Computed values

r²SCAN predicts that PbSrNb2O6 (lead strontium niobium oxide) [P4/mmm, No. 123] (biaxial ε_∥ = +2.4%, (001) plane) has a (001) out-of-plane strain of -1.488 %.
r²SCAN predicts that ScGaAl2P4 [P4/mmm] (+2% biaxial strain in the (001) plane) has a (001) out-of-plane strain of -1.272 %.